Computed values

LaPrCu2O6 (lanthanum praseodymium copper oxide) in R32, No. 155, m/n superlattice, m = 1, n = 1
functional: DFT-PBEsol
density of states within about 0.4 eV of the Fermi level: 0.801 states/eV per atom
spin polarisation near the Fermi level: 63.20 %
largest spin moment on one atom: 1.488 μB

ordered Mn2FeAl0.5Ga0.5 in Pmmm, No. 47, m/n superlattice, m = 1, n = 1
functional: vdW-DF
density of states within about 0.4 eV of the Fermi level: 0.873 states/eV per atom
spin polarisation near the Fermi level: 10.37 %
largest spin moment on one atom: 1.933 μB

ordered Mo0.5W0.5Ni3 in P4/mmm, No. 123, m/n superlattice, m = 1, n = 1
functional: LDA (VWN)
density of states within about 0.4 eV of the Fermi level: 1.518 states/eV per atom

LuScNi2Al4 intermetallic in Amm2, No. 38, m/n superlattice, m = 1, n = 1
functional: MS0
density of states within about 0.4 eV of the Fermi level: 0.421 states/eV per atom

NiAuAg2 in R3m
functional: DFT-PBEsol
density of states within about 0.4 eV of the Fermi level: 0.758 states/eV per atom
spin polarisation near the Fermi level: -27.01 %
largest spin moment on one atom: 0.287 μB

ordered Mo0.5W0.5V4 in P4/m, No. 83, m/n superlattice, m = 1, n = 1
functional: AM05
density of states within about 0.4 eV of the Fermi level: 1.357 states/eV per atom

CoIrNiPtCu6 in Pm, No. 6, m/n superlattice, m = 1, n = 1
functional: DFT-PBEsol
density of states within about 0.4 eV of the Fermi level: 0.753 states/eV per atom
spin polarisation near the Fermi level: -21.93 %
largest spin moment on one atom: 1.320 μB

NbMoCN in P-6m2, No. 187, m/n superlattice, m = 4, n = 4
functional: DFT-r2SCAN
density of states within about 0.4 eV of the Fermi level: 0.491 states/eV per atom

LaAuIn3 intermetallic in I4mm, No. 107
functional: DFT-PBEsol
density of states within about 0.4 eV of the Fermi level: 0.332 states/eV per atom
shear modulus (Hill average): 26.53 GPa
Young's modulus (Hill average): 71.07 GPa
elastic constant C11: 95.52 GPa
elastic constant C12: 55.73 GPa
elastic constant C13: 65.06 GPa

PdPt2NiSi2 (palladium platinum nickel silicide) in P3m1, No. 156
functional: vdW-DF-C09
density of states within about 0.4 eV of the Fermi level: 0.311 states/eV per atom

Co2InS2 (cobalt indium sulfide) in I4/mmm, No. 139
functional: PBEsol+SOC
density of states within about 0.4 eV of the Fermi level: 0.778 states/eV per atom
largest spin moment on one atom: 0.661 μB
largest orbital moment on one atom, in size: 0.004 μB

IrPtAl2 in Fm-3m, 1 + 1 superlattice
functional: DFT (LDA)
density of states within about 0.4 eV of the Fermi level: 0.534 states/eV per atom

NbIr3 intermetallic in P63/mmc, No. 194
functional: DFT-r2SCAN
density of states within about 0.4 eV of the Fermi level: 0.388 states/eV per atom

ordered Ba0.5Sr0.5NiS3 in P-3m1, No. 164, m/n superlattice, m = 2, n = 2
functional: OFR2
density of states within about 0.4 eV of the Fermi level: 0.433 states/eV per atom

TiNiPt2Al2 intermetallic in Amm2, No. 38
functional: DFT-HSE06
density of states within about 0.4 eV of the Fermi level: 0.503 states/eV per atom

NbRuO4 (niobium ruthenium oxide) in Pmn21, No. 31, m/n superlattice, m = 2, n = 2
functional: SCAN
density of states within about 0.4 eV of the Fermi level: 0.367 states/eV per atom

PdPt2NiGe2 (palladium platinum nickel germanide) in P3m1, No. 156
functional: vdW-DF-C09
density of states within about 0.4 eV of the Fermi level: 0.359 states/eV per atom

Sc4Mn2Fe2Si3Ge in Pm, 2 + 2 superlattice
functional: r²SCAN+rVV10
density of states within about 0.4 eV of the Fermi level: 0.644 states/eV per atom
spin polarisation near the Fermi level: -16.86 %
largest spin moment on one atom: 3.522 μB

V2CoNiSi2 in P-6m2, 1 + 1 superlattice
functional: WC
density of states within about 0.4 eV of the Fermi level: 0.998 states/eV per atom

barium titanium sulfide in Pm-3m, No. 221
functional: DFT-PBEsol
density of states within about 0.4 eV of the Fermi level: 0.269 states/eV per atom

Ga2GeTe in R-3m, No. 166
functional: DFT-PBEsol
density of states within about 0.4 eV of the Fermi level: 0.467 states/eV per atom

Nb3Ta2Mo2 intermetallic in R-3m, No. 166
functional: DFT (LDA)
density of states within about 0.4 eV of the Fermi level: 0.982 states/eV per atom

ordered Zr0.5Ti0.5Ir2Cu in P4/mmm, No. 123, m/n superlattice, m = 2, n = 2
functional: DFT-PBEsol
remark: doubtful: the average over energy may be far from the value at the Fermi level itself, and can even change the other way
density of states within about 0.4 eV of the Fermi level: 0.714 states/eV per atom

AgAu2InBi2 in P-4m2
functional: DFT-PBEsol
density of states within about 0.4 eV of the Fermi level: 0.383 states/eV per atom

WV2Re2Al intermetallic in Imm2, No. 44, m/n superlattice, m = 1, n = 1
functional: HISS+SOC
density of states within about 0.4 eV of the Fermi level: 0.383 states/eV per atom

Nb2Ni3 intermetallic in P4/nmm, No. 129
functional: MGGAC
density of states within about 0.4 eV of the Fermi level: 0.619 states/eV per atom

TiTaRuNi3 in R3m
functional: DFT-HSE06
density of states within about 0.4 eV of the Fermi level: 0.635 states/eV per atom

Ca2Pb2AsP in P4mm
functional: r²SCAN+D3(BJ)
density of states within about 0.4 eV of the Fermi level: 0.225 states/eV per atom

A15 Mo3Ge in Pm-3n
functional: DFT (LDA)
density of states within about 0.4 eV of the Fermi level: 0.522 states/eV per atom

TaCoNiSi3 (tantalum cobalt nickel silicide) in R3m, No. 160
functional: WC
density of states within about 0.4 eV of the Fermi level: 0.264 states/eV per atom

CoCu3 intermetallic in I4/mmm, No. 139
functional: v2-sregTM
density of states within about 0.4 eV of the Fermi level: 0.956 states/eV per atom
spin polarisation near the Fermi level: -68.39 %
largest spin moment on one atom: 1.576 μB

LaZr2Si (lanthanum zirconium silicide) in Cmcm, No. 63
functional: BEEF-vdW
density of states within about 0.4 eV of the Fermi level: 1.206 states/eV per atom